Calculated properties

Pd14AuGe (space group Amm2) was studied in r2SCAN, where its plasma frequency ωp equals 3.34 eV, its Fermi velocity vF (rms) equals 2.34 ×10⁵ m/s, its interconnect figure of merit ρλ equals 12.4 ×10⁻¹⁶ Ω m², its smallest intraband plasma frequency equals 2.69 eV, its max. plasma freq. equals 3.68 eV and its ρ × λ (best axis) equals 10.4 ×10⁻¹⁶ Ω m².
orthorhombic HfV5Ga6 (space group Cmmm) was studied in r2SCAN, where its plasma frequency ωp equals 2.99 eV, its Fermi velocity vF (rms) equals 3.58 ×10⁵ m/s, its interconnect figure of merit ρλ equals 21.2 ×10⁻¹⁶ Ω m², its smallest intraband plasma frequency equals 2.23 eV, its max. plasma freq. equals 3.82 eV and its ρ × λ (best axis) equals 13.9 ×10⁻¹⁶ Ω m².
NbNi3Al2 (space group P4/mmm) was studied in r2SCAN, where its plasma frequency ωp equals 6.22 eV, its Fermi velocity vF (rms) equals 5.42 ×10⁵ m/s, its interconnect figure of merit ρλ equals 7.26 ×10⁻¹⁶ Ω m², its smallest intraband plasma frequency equals 4.81 eV, its max. plasma freq. equals 6.81 eV and its ρ × λ (best axis) equals 6.09 ×10⁻¹⁶ Ω m².
Within r2SCAN, orthorhombic MgIrAuZn (space group Pmmm) is found to have a plasma frequency ωp of 5.36 eV, a Fermi velocity vF (rms) of 8.24 ×10⁵ m/s, an interconnect figure of merit ρλ of 14.8 ×10⁻¹⁶ Ω m², a smallest intraband plasma frequency of 4.74 eV, a max. plasma freq. of 5.95 eV and a ρ × λ (best axis) of 11.6 ×10⁻¹⁶ Ω m².
Within r2SCAN, tetragonal SrPt2CuAl (space group I-4m2) is found to have a plasma frequency ωp of 4.73 eV, a Fermi velocity vF (rms) of 6.22 ×10⁵ m/s, an interconnect figure of merit ρλ of 14.7 ×10⁻¹⁶ Ω m², a smallest intraband plasma frequency of 4.35 eV, a max. plasma freq. of 4.91 eV and a ρ × λ (best axis) of 13.8 ×10⁻¹⁶ Ω m².
Within r2SCAN, hexagonal VMnP (space group P-62m) is found to have a plasma frequency ωp of 2.18 eV, a Fermi velocity vF (rms) of 2.08 ×10⁵ m/s, an interconnect figure of merit ρλ of 22.8 ×10⁻¹⁶ Ω m², a smallest intraband plasma frequency of 2.00 eV, a max. plasma freq. of 2.52 eV and a ρ × λ (best axis) of 17.0 ×10⁻¹⁶ Ω m².
Within r2SCAN, tetragonal BaLa2Mg3 (space group P4/mmm) is found to have a plasma frequency ωp of 2.84 eV, a Fermi velocity vF (rms) of 3.40 ×10⁵ m/s, an interconnect figure of merit ρλ of 22.6 ×10⁻¹⁶ Ω m², a smallest intraband plasma frequency of 2.65 eV, a max. plasma freq. of 2.94 eV and a ρ × λ (best axis) of 20.7 ×10⁻¹⁶ Ω m².
monoclinic La6CoPd2 (space group P2_1/c) was studied in r2SCAN, where its plasma frequency ωp equals 1.70 eV, its Fermi velocity vF (rms) equals 1.81 ×10⁵ m/s, its interconnect figure of merit ρλ equals 33.8 ×10⁻¹⁶ Ω m², its smallest intraband plasma frequency equals 1.53 eV, its max. plasma freq. equals 1.86 eV and its ρ × λ (best axis) equals 28.5 ×10⁻¹⁶ Ω m².
Within r2SCAN+rVV10, Ba5YS6 (space group C2/m) is found to have a plasma frequency ωp of 2.34 eV, a Fermi velocity vF (rms) of 5.36 ×10⁵ m/s, an interconnect figure of merit ρλ of 49.7 ×10⁻¹⁶ Ω m², a smallest intraband plasma frequency of 2.10 eV, a max. plasma freq. of 2.72 eV and a ρ × λ (best axis) of 38.3 ×10⁻¹⁶ Ω m².
rhombohedral ErMo6S8 (space group R-3) was studied in r2SCAN, where its plasma frequency ωp equals 1.50 eV, its Fermi velocity vF (rms) equals 2.08 ×10⁵ m/s, its interconnect figure of merit ρλ equals 46.9 ×10⁻¹⁶ Ω m², its smallest intraband plasma frequency equals 1.03 eV, its max. plasma freq. equals 2.14 eV and its ρ × λ (best axis) equals 22.7 ×10⁻¹⁶ Ω m².
ThCr2Si2-type BaRh2As2 (space group I4/mmm) was studied in r2SCAN, where its plasma frequency ωp equals 4.07 eV, its Fermi velocity vF (rms) equals 4.64 ×10⁵ m/s, its interconnect figure of merit ρλ equals 14.7 ×10⁻¹⁶ Ω m², its smallest intraband plasma frequency equals 3.80 eV, its max. plasma freq. equals 4.20 eV and its ρ × λ (best axis) equals 13.7 ×10⁻¹⁶ Ω m².
Within r2SCAN, cubic Mn4GaSe8 (space group F-43m) is found to have a plasma frequency ωp of 2.20 eV, a Fermi velocity vF (rms) of 4.24 ×10⁵ m/s, an interconnect figure of merit ρλ of 47.0 ×10⁻¹⁶ Ω m² and a charge-current spin polarization Pj of 93 %.
Within r2SCAN, hexagonal TiCrAlC (space group P6_3mc) is found to have a plasma frequency ωp of 2.02 eV, a Fermi velocity vF (rms) of 2.16 ×10⁵ m/s, an interconnect figure of merit ρλ of 27.8 ×10⁻¹⁶ Ω m², a smallest intraband plasma frequency of 1.21 eV, a max. plasma freq. of 2.32 eV and a ρ × λ (best axis) of 21.1 ×10⁻¹⁶ Ω m².
orthorhombic ScMg2Zr4 (space group Cmmm) was studied in r2SCAN, where its plasma frequency ωp equals 3.03 eV, its Fermi velocity vF (rms) equals 3.29 ×10⁵ m/s, its interconnect figure of merit ρλ equals 19.3 ×10⁻¹⁶ Ω m², its smallest intraband plasma frequency equals 2.19 eV, its max. plasma freq. equals 3.43 eV and its ρ × λ (best axis) equals 14.9 ×10⁻¹⁶ Ω m².
tetragonal Ba2IrAuGe (space group P4/nmm) was studied in r2SCAN, where its plasma frequency ωp equals 1.83 eV, its Fermi velocity vF (rms) equals 2.34 ×10⁵ m/s and its interconnect figure of merit ρλ equals 39.5 ×10⁻¹⁶ Ω m².
Ti5Cu (space group P-62m) was studied in r2SCAN, where its plasma frequency ωp equals 2.37 eV, its Fermi velocity vF (rms) equals 1.71 ×10⁵ m/s, its interconnect figure of merit ρλ equals 17.7 ×10⁻¹⁶ Ω m², its smallest intraband plasma frequency equals 2.06 eV, its max. plasma freq. equals 2.89 eV and its ρ × λ (best axis) equals 13.1 ×10⁻¹⁶ Ω m².